At the RPBE//r2SCAN+rVV10 level, the reaction HCl(g) → HCl(surface, split or whole) on Ge(111), with one H on each top Ge atom, after adsorbing 2.4 HCl per nm² (1.25 nm² cell) (remark: r2SCAN+rVV10 missed its lab check on metals; a rebuilt layer, which a real surface needn't reach) shows a mean ΔE_rxn from zero up to this coverage of 0.10 eV and an incremental reaction energy, averaged from 1.6 per nm² up to this coverage of 0.12 eV.